DFT results

When Y4ScPd5 in P4/mmm is calculated with r²SCAN, the calculated E_gap is 0.00 eV.
When Cs₃Np₃SnS₈ in R-3m, No. 166 is calculated with HSE06, the calculated E_gap is 0.00 eV.
When Cs₂AgHCl₆ in P4₂/mnm, No. 136 is calculated with r²SCAN+rVV10, the calculated E_gap is 1.13 eV.
When CaAgAs in P4/nmm, No. 129 is calculated with HSE06, the calculated E_gap is 0.35 eV.
When MgCdPo₂ in R3m, No. 160 is calculated with HSE06, the calculated E_gap is 0.88 eV.
When Na₂MnCl₄ in Cmmm, No. 65 is calculated with HSE06, the calculated E_gap is 5.17 eV.
We ran HSE06 on Ti₃N₂S in P6₃/mmc, No. 194 and found that its calculated E_gap is 0.00 eV.
We ran HSE06 on SrS3 in Aea2 and found that its calculated E_gap is 2.02 eV.
We ran HSE06 on barium tetrafluorostannate in Cmcm, No. 63 and found that its calculated E_gap is 4.28 eV.
When Ni₂PuO₆ in Pnnm, No. 58 is calculated with HSE06, the calculated E_gap is 0.00 eV.
When CaPd3Ga5 in Cmcm is calculated with r²SCAN, the calculated E_gap is 0.00 eV.
When Ba₇In(BO₃)₆ in R-3, No. 148 is calculated with HSE06, the calculated E_gap is 0.00 eV.